Computed values

Task: estimate the B3LYP-D4/C-PCM result for Y-O bond breaking by HF(aq) plus H3O⁺(aq) in Y2O3 modeled as an Y(OH)2(H2O)-OY(OH)2(H2O) cluster (microsolvated by 3 additional H2O, c(preassociated etchant) = 1 mol/L, entering ligand first adds to the metal center) (remark: this method missed its lab check; the metal has fewer neighbors than in many solids, so may react far more easily than its film; the metal may hold too few waters; ωB97M-V's barriers on metals are below measured ones; forms with a further bridge, which can be much lower, were left out).
Answer: free energy rise between the two structures that determine the ωB97M-V barrier (25 °C) 46.9 kJ/mol